AM05 run on TiNbWCu [#47] finished: density of states within about 0.2 eV of the Fermi energy = 0.842 states/eV per atom, mean magnitude of the group velocity on the Fermi surface = 3.787 10⁵ m/s
HISS run on HfSe [P63/mmc] (remark: without LO-TO splitting) finished: maximum zone-center phonon frequency (no LO-TO splitting) = 210 1/cm
DFT (PBEsol) run on Cs3Cd2Cl7 [I4/mmm] finished: E_form = -1.65 eV per atom
SevenNet-l3i5 (machine-learned potential) run on In4AlN5 [Imm2], +2.4% uniaxial strain along [010] finished: mean atomic volume = 15.0 Å^3/atom
vdW-DF-C09 run on TiNbCoAl₅ [#123] finished: calculated band gap = 0.00 eV
DFT (r2SCAN) run on TaRh₅ [#65] finished: E_form = -0.42 eV per atom
DFT (r2SCAN) run on CaCuF₆ [#148], +1.6% biaxial strain in the (0001) plane finished: c-axis lattice parameter = 14.04 Å, calculated density = 3.432 g/cc, average nearest-neighbor distance ⟨d_NN⟩ = 1.876 Å, shortest Cu–neighbor distance in the first coordination shell = 1.818 Å, maximum distance from Cu to its first-shell neighbors = 1.818 Å, (0001) out-of-plane strain = -1.092 %
EAM (force field) run on TaW₃Mo₄ [#47], +1.5% biaxial strain in the (100) plane, other dimensions held (remark: without LO-TO splitting) finished: maximum zone-center phonon frequency (no LO-TO splitting) = 246 1/cm
DFT (r2SCAN) run on VCuAl [I4mm], on the lattice of TaCuAl (remark: doubtful) finished: resistivity ρ at 300 K = 70.8 μΩ cm
LMBJ run on MgAl2O4 spinel [Fd-3m], +2.4% uniaxial strain along [111] finished: calculated min. direct gap = 7.468 eV
DFT (PBEsol) run on Na2NiPd2 [C2/m] finished: density of states within about 0.4 eV of the Fermi energy = 1.143 states/eV per atom, DOS spin polarization near E_F = -34.95 %, maximum zone-centre phonon frequency ω_max of the modelled cell = 290.8 1/cm, highest spin moment of any atom = 0.443 Bohr magnetons, ΔE_mix vs. Immm Na₂Pd₃ and Immm Na₂Ni₃ = -9.868 meV per atom
DFT (r2SCAN) run on ordered Sn₀.₅Si₂.₅N₄ [#6] finished: ε(0) = 8.9
MACE-MPA-0 (machine-learned potential) run on rutile niobium(IV) oxide (remark: without LO-TO splitting) finished: maximum zone-center phonon frequency (no LO-TO splitting) = 534 1/cm
DFT (PBEsol) run on Cs₂PbH₄ [#139] finished: mean atomic volume = 23.0 Å^3/atom
DFT (PBEsol) run on Cs₂CaZnAs₂ [#115] finished: maximum zone-centre phonon frequency ω_max of the modelled cell = 252.2 1/cm
SOGGA run on Na₂GeN₂ [#139], -1.5% biaxial strain in the (100) plane finished: strain energy per atom = 2.961 meV per atom, average in-plane stress (tensile positive) = -1.909 GPa